First-principles data

* monoclinic CaTh₄(AsO₄)₆ (space group C2): r2SCAN meta-GGA density 6.55 g/cm³, energy above competing phases -2 meV/atom, cohesive energy 5.67 eV/atom
* PbGe2O6 (space group P-31m): r2SCAN meta-GGA density 7.67 g/cm³, energy above competing phases 5 meV/atom, cohesive energy 4.61 eV/atom
* tetragonal TlCu₁₆B₁₅S₃₂ (space group P-4): B3LYP density 4.09 g/cm³, energy above competing phases 94 meV/atom
* orthorhombic Li₇BiS₂ (space group Pnma): r2SCAN+rVV10 density 3.18 g/cm³, cohesive energy 3.14 eV/atom
* Be4HgPo4Te (space group I-4): r2SCAN meta-GGA density 7.41 g/cm³, energy above competing phases 29 meV/atom, cohesive energy 2.82 eV/atom
* rhombohedral Hf₅Rh₂B₁₂ (space group R-3m): r2SCAN meta-GGA density 10.77 g/cm³, energy above competing phases 78 meV/atom, cohesive energy 7.02 eV/atom, states at Fermi level 0.18 per eV per atom
* tetragonal Mg₂CdTe₃ (space group P4₂/mmc): r2SCAN+rVV10 density 3.58 g/cm³, energy above competing phases 147 meV/atom, cohesive energy 2.79 eV/atom
* sulvanite-type Cu₃VTe₄: r2SCAN+rVV10 density 6.23 g/cm³, energy above competing phases -28 meV/atom, cohesive energy 3.68 eV/atom
* tetragonal Sr₄Bi₂O (space group P4/nmm): SCAN density 5.63 g/cm³
* cubic Mg₃V₄Ru₈Ge (space group Pm-3m): DFT (PBEsol) density 8.92 g/cm³, energy above competing phases 41 meV/atom, states at Fermi level 0.57 per eV per atom
* orthorhombic WMoO₆ (space group Pmn2₁): r2SCAN+rVV10 density 6.35 g/cm³, energy above competing phases 49 meV/atom, cohesive energy 6.10 eV/atom
* trigonal Gd₈Bi₂O₁₅ (space group P-3m1): r2SCAN meta-GGA density 8.82 g/cm³, energy above competing phases 63 meV/atom, cohesive energy 6.36 eV/atom
* tetragonal PbAu₂O₄ (space group I4₁/a): r2SCAN meta-GGA density 10.99 g/cm³, energy above competing phases -99 meV/atom, cohesive energy 3.56 eV/atom
* monoclinic Ni₅Zn₃Ga₂ (space group C2/m): r2SCAN meta-GGA density 8.92 g/cm³, energy above competing phases 2 meV/atom, cohesive energy 3.65 eV/atom, states at Fermi level 0.52 per eV per atom
* orthorhombic SrCaTeSe (space group Pmmn): r2SCAN+rVV10 density 4.46 g/cm³, energy above competing phases 41 meV/atom, cohesive energy 4.49 eV/atom
* trigonal RbCuPtS₃ (space group P-31m): r2SCAN meta-GGA density 5.52 g/cm³, energy above competing phases 31 meV/atom, cohesive energy 3.88 eV/atom
* orthorhombic CuB₂O₄ (space group Pccn): r2SCAN meta-GGA density 3.93 g/cm³, energy above competing phases 98 meV/atom, cohesive energy 5.94 eV/atom [measured: CuB2O4 (tetragonal, I-42d): density 3.859 g/cm³]
* hexagonal BaIn₂P₂ (space group P6₃/mmc): r2SCAN+rVV10 density 5.13 g/cm³, energy above competing phases 7 meV/atom, cohesive energy 3.68 eV/atom
* BaAg4PbGe2S8 (space group C2): r2SCAN meta-GGA density 5.24 g/cm³, energy above competing phases 5 meV/atom, cohesive energy 3.63 eV/atom
* hexagonal HfZrN₂ (space group P6₃/mmc): r2SCAN meta-GGA density 10.45 g/cm³, energy above competing phases 61 meV/atom, cohesive energy 7.32 eV/atom, states at Fermi level 0.15 per eV per atom
* VAlSi30C32 (space group P-43m): r2SCAN+rVV10 density 3.26 g/cm³, energy above competing phases 48 meV/atom, cohesive energy 6.53 eV/atom
* cubic perovskite RbTaO₃: r2SCAN meta-GGA density 7.96 g/cm³, energy above competing phases 24 meV/atom, cohesive energy 6.28 eV/atom
* hexagonal KCdP (space group P6₃/mmc): r2SCAN meta-GGA density 3.65 g/cm³, energy above competing phases -91 meV/atom, cohesive energy 2.26 eV/atom
* orthorhombic SrTa₂Se₄ (space group Pbcm): r2SCAN+rVV10 density 7.73 g/cm³, energy above competing phases 32 meV/atom, cohesive energy 5.50 eV/atom
* triclinic GdCuGe₂₄Si₃₂P₅H (space group P1): r2SCAN meta-GGA density 3.78 g/cm³, energy above competing phases 68 meV/atom, cohesive energy 4.23 eV/atom
* monoclinic CsKMnAs₂O₆ (space group P2₁): r2SCAN+U density 3.66 g/cm³
* AgInGeS4 (space group Pna21): r2SCAN meta-GGA density 4.16 g/cm³, energy above competing phases 11 meV/atom, cohesive energy 3.49 eV/atom
* monoclinic MgGa₃Sb₈O₁₆N (space group P2): r2SCAN+rVV10 density 6.09 g/cm³, energy above competing phases 73 meV/atom, cohesive energy 4.43 eV/atom
* rhombohedral Co₃V₂O₈ (space group R-3m): r2SCAN+U density 4.71 g/cm³, energy above competing phases 19 meV/atom [measured: Co3V2O8 (orthorhombic stable form, Cmce): density 4.69 g/cm³ (X-ray density, X-ray diffraction)]
* Ni2In3 (space group P-3m1): r2SCAN meta-GGA density 8.72 g/cm³, energy above competing phases -20 meV/atom, cohesive energy 3.52 eV/atom, states at Fermi level 0.31 per eV per atom
* tetragonal ZrCuGe₂ (space group P4/nmm): r2SCAN meta-GGA density 7.55 g/cm³, energy above competing phases -15 meV/atom, cohesive energy 4.84 eV/atom, states at Fermi level 0.40 per eV per atom
* orthorhombic W₂₃Sn₃Bi₃ (space group Pma2): r2SCAN+rVV10 density 15.94 g/cm³, energy above competing phases 54 meV/atom, cohesive energy 7.23 eV/atom, states at Fermi level 0.40 per eV per atom